Computed values

DFT (PBE) predicts that NpPtB2 [R-3m] has an enthalpy of formation of 0.06 eV atom⁻¹.

DFT (r2SCAN) predicts that SrHg3 [P63/mmc] has an enthalpy of formation of -0.47 eV atom⁻¹.

r2SCAN0 predicts that lithium beryllium phosphate (LiBePO4) [#82] has an enthalpy of formation of -2.75 eV atom⁻¹.

DFT (r2SCAN) predicts that SrFeO2F [P4/mmm] has an enthalpy of formation of -2.63 eV atom⁻¹.

DFT (r2SCAN) gives cesium sulfide (Cs2S) [#225] an enthalpy of formation of -1.23 eV atom⁻¹. Measurements on Cs2S (Pnma) find a formation enthalpy of -339 kJ/mol (298 K).

r2SCAN+U gives LiNi2RhO4 [#65] an enthalpy of formation of -1.36 eV atom⁻¹.

DFT (r2SCAN) gives Eu2ReC3H [Immm] an enthalpy of formation of 0.16 eV atom⁻¹.

DFT (PBE) predicts that ZnMnO3 [#62] has an enthalpy of formation of -1.50 eV atom⁻¹.

DFT (r2SCAN) predicts that VNiAs [#62] has an enthalpy of formation of -0.50 eV atom⁻¹.

DFT (r2SCAN) gives ScIn5 [#69] an enthalpy of formation of -0.26 eV atom⁻¹.

r2SCAN+rVV10 predicts that TlLaHf2S6 [#11] has an enthalpy of formation of -1.82 eV atom⁻¹.

hybrid DFT (HSE06) predicts that Lu2Be2O5 [C2/c] has an enthalpy of formation of -3.19 eV atom⁻¹.

DFT (r2SCAN) predicts that TiRuOsGe [#216] has an enthalpy of formation of -0.60 eV atom⁻¹.

r2SCAN+U gives Fe7O10 [C2/m] an enthalpy of formation of -1.60 eV atom⁻¹.

r2SCAN+U+rVV10 gives SrMn2O4 [#13] an enthalpy of formation of -2.38 eV atom⁻¹.

DFT (r2SCAN) gives Ba7PdZn [#12] an enthalpy of formation of -0.15 eV atom⁻¹.